Calculated properties

crystal; case; method; remark; result
amorphous gallium zinc oxide with an atomic Ga:Zn ratio of 1:5; Zn atom (bonded to 4 O at 1.95 to 2.16 Å), sample 5, generated by quenching, no defect introduced; r²SCAN with semicore states; "such values missed their lab check; a learned potential made the glass"; ⁶⁷Zn NQCC (C_Q) 27.6 MHz
amorphous In-Zn oxide (In:Zn = 1:3); "Zn atom (bonded to 4 O; 3.53 Å from the defect) at an O vacancy holding one H (charge +1; as H on metal; the missing O was bonded to 1 In and 3 Zn; nearest metals Zn at 2.0 Å, Zn at 2.1 Å, In at 2.4 Å, Zn at 2.8 Å and Zn at 3.4 Å)"; LAK on r²SCAN geometries; "such values missed their lab check; a learned potential made the glass"; ⁶⁷Zn NQCC (C_Q) 16.5 MHz
amorphous Ga-Zn oxide (Ga:Zn = 2:1); "Zn atom (bonded to 4 O; 3.43 Å from the defect) at an O vacancy holding one H (charge -1; as H on metal; the missing O was bonded to 3 Ga; nearest metals Ga at 1.7 Å, Ga at 1.8 Å, Ga at 2.2 Å, Zn at 2.9 Å and Ga at 3.1 Å)"; LAK on r²SCAN geometries; "such values missed their lab check; a learned potential made the glass; metals trap two of the electrons"; ⁶⁷Zn NQCC (C_Q) 23.1 MHz
amorphous gallium zinc oxide with an atomic Ga:Zn ratio of 1:2; "Zn atom (bonded to 4 O; 3.20 Å from the defect) at interstitial H (charge +1; as a hydroxyl; nearest metals Ga at 2.4 Å, Zn at 2.5 Å, Zn at 2.5 Å, Zn at 2.7 Å and Zn at 2.7 Å)"; LAK on r²SCAN geometries; "such values missed their lab check; a learned potential made the glass; includes a lasting rearrangement of the glass; the sign means little, as η is near 1"; ⁶⁷Zn NQCC (C_Q) -4.9 MHz
amorphous gallium zinc oxide with an atomic Ga:Zn ratio of 1:1; Zn atom (bonded to 5 O at 1.95 to 2.22 Å), sample 3, generated by quenching, no defect introduced; r²SCAN with semicore states; "such values missed their lab check; a learned potential made the glass"; ⁶⁷Zn NQCC (C_Q) -14.6 MHz
a-In–Ga–Zn–O with cation ratio In:Ga:Zn = 2:1:3; Zn atom (bonded to 5 O at 1.94 to 2.16 Å), sample 6, generated by quenching, no defect introduced; r²SCAN with semicore states; "such values missed their lab check; a learned potential made the glass"; ⁶⁷Zn NQCC (C_Q) -15.6 MHz
amorphous In-Zn oxide (In:Zn = 1:5); "Zn atom (bonded to 4 O; 3.49 Å from the defect) at interstitial H (charge +1; as a hydroxyl; nearest metals Zn at 2.3 Å, Zn at 2.3 Å, Zn at 2.6 Å, Zn at 2.6 Å and Zn at 2.7 Å)"; HSE06 on r²SCAN geometries; "such values missed their lab check; a learned potential made the glass; the sign means little, as η is near 1"; ⁶⁷Zn NQCC (C_Q) -16.3 MHz
amorphous In-Ga-Zn oxide (In:Ga:Zn = 1:3:6); "Zn atom (bonded to 2 O and 1 H; to 3 O without the defect; 1.48 Å from the defect) at an O vacancy holding one H (charge -1; as H on metal; the missing O was bonded to 1 Ga and 3 Zn; nearest metals Zn at 1.5 Å, Ga at 1.7 Å, Zn at 2.0 Å, Zn at 2.3 Å and Ga at 3.5 Å)"; r2SCAN; "such values missed their lab check; a learned potential made the glass; metals trap two of the electrons, and in HSE06 such forms are almost never as stable as charge +1"; "⁶⁷Zn NQCC (C_Q) 12.9 MHz; quadrupole asymmetry parameter η 0.70"
amorphous indium zinc oxide with an atomic In:Zn ratio of 1:2; "Zn atom (neighbours O at 1.92, 1.92 and 1.94 Å; nearest metal Zn at 2.86 Å; 2.52 Å from the defect) at an O vacancy (charge +2; the missing O was bonded to 1 In and 3 Zn; nearest metals Zn at 2.0 Å, Zn at 2.1 Å, Zn at 2.5 Å, In at 2.8 Å and In at 2.9 Å)"; r2SCAN; "such values missed their lab check; a learned potential made the glass; includes a lasting rearrangement of the glass"; "⁶⁷Zn NQCC (C_Q) 46.7 MHz; quadrupole asymmetry parameter η 0.35"
a-In–Ga–Zn–O with cation ratio In:Ga:Zn = 1:3:2; "Zn atom (bonded to 4 O; 2.86 Å from the defect) at an O vacancy holding two H (charge +2; as one H on metal and a hydroxyl; the missing O was bonded to 1 Ga and 3 Zn; nearest metals Zn at 1.8 Å, Zn at 1.9 Å, Ga at 2.2 Å, Zn at 2.9 Å and Ga at 3.3 Å)"; LAK on r²SCAN geometries; "such values missed their lab check; a learned potential made the glass"; ⁶⁷Zn NQCC (C_Q) 15.8 MHz